Calculated properties

Formula, Symmetry, System, Functional, Remark, Result
Zr3O, R-3c, "(11-23) surface, ending in half a plane of O over 3 Zr", r²SCAN, -, workfunction 3.68 eV
BaSr2O3, P-3m1, "F on O's site, site 2d at 1/3 2/3 0.82", r2SCAN with HSE06 band edges, further charges may be stable, (+/0) defect level above the top of the valence band 4.14 eV; donor ionization energy (+/0) 0.01 eV
BN, -, "interstitial Ar diffusion, zinc-blende, q = 0", CCSD(T) embedded in RPA+, this method missed its lab check, migration barrier in all three dimensions 1.21 eV
Zn0.867Pd0.133S, F-43m, random alloy, r²SCAN, -, ΔH_mix 49.1 meV atom⁻¹; interaction parameter Ω 0.850 eV per shared site; net spin moment m_s 0.03 μB/atom; mass density 4.39 g cm⁻³; relative volume of mixing ΔV_mix/V_Vegard -0.5 %